{"formula": "K2U2ZrS6", "sg": "C2/m, #12", "xc": "r2SCAN+rVV10", "net magnetic moment μ [μ_B/atom]": 0.5}
{"formula": "CsNa2Gd2(BO3)(PO4)2", "sg": "Cmcm, #63", "xc": "DFT (r2SCAN)", "Cs 5p PDOS per atom integrated over occupied states": 6.0, "VBM-referenced center of mass of the occupied Cs 5p partial DOS [eV]": -6.60, "Gd 5d PDOS per atom integrated over occupied states": 1.2, "VBM-referenced center of mass of the occupied Gd 5d partial DOS [eV]": -2.93, "Gd 4f PDOS per atom integrated over occupied states": 7.1, "VBM-referenced center of mass of the occupied Gd 4f partial DOS [eV]": -2.00}
{"formula": "Ni2CoMn3(PO4)6", "sg": "P1", "xc": "r2SCAN+U", "B0 [GPa]": 151}
{"formula": "C4H8ClNO2S", "sg": "P21/c, #14", "xc": "r2SCAN+rVV10", "convex hull distance ΔE_hull [meV/atom]": 199, "cohesion energy [eV/atom]": 4.22, "density [g cm⁻³]": 1.62}
{"formula": "La6InSb", "sg": "P4/mmm, #123", "xc": "DFT (r2SCAN)", "g(EF) [per eV per atom]": 1.19}
{"formula": "Ag2InTe3", "sg": "Cc", "xc": "r2SCAN+rVV10", "B0 [GPa]": 46}
{"formula": "K7Pt4(CN)16·6H2O", "sg": "P-1", "xc": "r2SCAN+rVV10", "g(EF) [per eV per atom]": 0.016}
{"formula": "Ca6PS4", "sg": "Cmcm, #63", "xc": "DFT (r2SCAN)", "second-order elastic constant C11 [GPa]": 112, "second-order elastic constant C12 [GPa]": 34.2, "second-order elastic constant C13 [GPa]": 26.2, "second-order elastic constant C22 [GPa]": 93.3, "second-order elastic constant C23 [GPa]": 29.9, "second-order elastic constant C33 [GPa]": 90.5}
{"formula": "Ni2Pd", "sg": "I4/mmm, #139", "xc": "DFT (r2SCAN)", "B0 [GPa]": 201}
{"formula": "C6H6LaNO8S", "sg": "P-1, #2", "xc": "r2SCAN+rVV10", "second-order elastic constant C44 [GPa]": 21.0, "second-order elastic constant C55 [GPa]": 12.9, "second-order elastic constant C66 [GPa]": 7.6, "second-order elastic constant C14 [GPa]": -3.5, "second-order elastic constant C15 [GPa]": 1.4, "second-order elastic constant C16 [GPa]": -1.8}
{"formula": "Sc8Ge3PTe4", "sg": "R-3m", "xc": "DFT (r2SCAN)", "DOS at the Fermi level (SOC included) [per eV per atom]": 0.22}
{"formula": "RaPdCl5", "sg": "Immm, #71", "xc": "r2SCAN+rVV10", "hole density-of-states effective mass [m_0]": 2.0, "VB effective density of states at 300 K [cm⁻³]": 6.9e+19, "spacing between the uppermost valence band and the next one of like spin [eV]": 0.95}
{"formula": "pyrochlore mercury pyroantimonate", "xc": "r2SCAN shifted to the HSE06 gap", "direct optical absorption coefficient α at λ = 589 nm [per μm]": 0.36, "ideal solar cell efficiency η (thickness L = 0.5 μm, direct absorption) [%]": 8.9}
{"formula": "TaNi4Au", "sg": "F-43m, #216", "xc": "DFT (r2SCAN)", "DOS at the Fermi level (SOC included) [per eV per atom]": 0.66}
{"formula": "Ba2BiRhO6", "sg": "Fm-3m, #225", "xc": "DFT (r2SCAN)", "DOS at the Fermi level (SOC included) [per eV per atom]": 0.50}
{"formula": "Sc6Sb5Se", "sg": "C2/m, #12", "xc": "DFT (r2SCAN)", "ρλ figure of merit along the worst transport axis [×10⁻¹⁶ Ω m²]": 35.4}
{"formula": "Sc4Ni2C5", "sg": "Pmm2, #25", "xc": "DFT (r2SCAN)", "unscreened free-electron (Drude) plasma energy [eV]": 2.79, "minimum unscreened plasma energy over polarizations [eV]": 1.01, "energy of the lowest-lying plasmon [eV]": 11.57, "solar absorptance of an opaque sample [%]": 55, "VLT (10 nm film) [%]": 29, "hyperbolic bandwidth [eV]": 0.25}
{"formula": "La2Au2Sn", "sg": "P4/mbm, #127", "xc": "DFT (r2SCAN)", "Vzz(La) [×10²¹ V/m²]": 3.13, "EFG asymmetry parameter η at the La site": 0.71, "magnitude of e²qQ/h at the La site [MHz]": 15.6, "frequency of the uppermost La NQR line [MHz]": 3.16, "Vzz(Sn) [×10²¹ V/m²]": 0.25, "EFG asymmetry parameter η at the Sn site": 0.00}
{"formula": "K4NpPu3O12", "sg": "C2/m", "xc": "DFT (r2SCAN)", "enthalpy of formation [eV/atom]": -2.9}
{"formula": "C14H6CaCuN2O8", "sg": "P21/c, #14", "xc": "hybrid DFT (HSE06)", "calculated band gap [eV]": 3.7}
{"formula": "In2SnS4", "sg": "Pnma, #62", "xc": "DFT (r2SCAN)", "S 3p PDOS per atom integrated over occupied states": 4.6, "VBM-referenced center of mass of the occupied S 3p partial DOS [eV]": -3.01}
{"formula": "Cu4Zn5Ga", "sg": "C2/m", "xc": "DFT (r2SCAN)", "Im ε_inter at ħω = 3 eV": 11, "Im ε_inter at ħω = 5 eV": 5.2}
{"formula": "LaRh3B", "sg": "Pm-3m", "xc": "DFT (r2SCAN)", "MFA critical temperature Tc [K]": 137, "Curie–Weiss temperature [K]": 137, "magnon band width [meV]": 493}
{"formula": "HoPS4 (holmium thiophosphate)", "sg": "I41/acd, #142", "xc": "DFT (r2SCAN)", "mean Ho Bader volume [Å³]": 15.7, "mean P Bader volume [Å³]": 9.8, "mean S Bader volume [Å³]": 27.6}